DFT results

HfGe2O6 in R3; r2SCAN+rVV10; D_calc 6.96 g cm⁻³; E_compound − E_competing phases 139 meV per atom; cohesive energy (E_coh) 5.98 eV atom⁻¹
Na2MoSe4 in I-42m; r2SCAN meta-GGA; D_calc 3.65 g cm⁻³; E_compound − E_competing phases 105 meV per atom; cohesive energy (E_coh) 3.34 eV atom⁻¹
K3InBiAs in Pmc21; r2SCAN meta-GGA; D_calc 4.26 g cm⁻³; E_compound − E_competing phases 28 meV per atom; cohesive energy (E_coh) 2.22 eV atom⁻¹; D(EF) 0.01 per eV per atom
Ge2TaSe4 in P3m1; r2SCAN meta-GGA; D_calc 5.96 g cm⁻³; E_compound − E_competing phases 51 meV per atom; cohesive energy (E_coh) 4.18 eV atom⁻¹; D(EF) 0.29 per eV per atom
PdH in P63mc; r2SCAN meta-GGA; D_calc 9.97 g cm⁻³; cohesive energy (E_coh) 3.27 eV atom⁻¹; D(EF) 0.231 per eV per atom [experimental value: PdH (Fm-3m): cohesive energy = 3.29 eV per atom]
NbCO4 in Cmm2; r2SCAN+D4; D_calc 3.05 g cm⁻³; E_compound − E_competing phases 77 meV per atom
PbGaI5 in I-4; r2SCAN+rVV10; D_calc 5.24 g cm⁻³; cohesive energy (E_coh) 2.50 eV atom⁻¹
Rb2At6IBr in P1; r2SCAN+rVV10; D_calc 5.87 g cm⁻³
Ag2ZnCl4 in I-42m; r2SCAN+rVV10; D_calc 3.86 g cm⁻³; E_compound − E_competing phases 55 meV per atom; cohesive energy (E_coh) 2.83 eV atom⁻¹
Zr3CdC in Pm-3m; r2SCAN meta-GGA; D_calc 6.95 g cm⁻³; E_compound − E_competing phases 4 meV per atom; cohesive energy (E_coh) 5.67 eV atom⁻¹; D(EF) 0.50 per eV per atom
Li2ZnSe2 in P2/m; r2SCAN meta-GGA; D_calc 4.12 g cm⁻³; E_compound − E_competing phases 41 meV per atom; cohesive energy (E_coh) 3.09 eV atom⁻¹
K4MgMoN4 in I222; DFT (PBEsol); D_calc 3.02 g cm⁻³